Simulation summary

ordered ZnS$_{0.25}$Se$_{0.75}$ in No. 8 by LDA => mean distance from the Zn site to its 4 nearest neighbours 2.379 Å
Zn$_4$SSe$_2$Te in No. 6 by PBE => mean distance from the Zn site to its 4 nearest neighbours 2.506 Å
ordered ZnS$_{0.8}$Se$_{0.2}$ in No. 8 by PBEsol => mean distance from the Zn site to its 4 nearest neighbours 2.346 Å
ZnSnO2 in Pm by PBE+D3(BJ) => mean distance from the Zn site to its 4 nearest neighbours 2.065 Å
Zn$_5$Ge$_3$O$_8$ in No. 8 by rVV10 => mean distance from the Zn site to its 4 nearest neighbours 2.060 Å